At the r²SCAN on r²SCAN+rVV10 geometries level, a surface Ir atom (bonded to 9 Ir, and to C and Si of the adsorbate; 0.4 Å above the adsorbate-free surface's top heavy atom; one of 2 alike) beside reacted SiMe3(NHSiMe3) (split into C4H13NSi2 (on Ir) and 2 × CH3 (on Ir)) on bare Ir(111) surface (coverage 0.98 per nm²) (remark: other products may be lower) shows an Ir Bader charge (ground state) of -0.43 e and a final-state partial charge on Ir from Bader analysis, including the charge of the core hole of -0.54 e.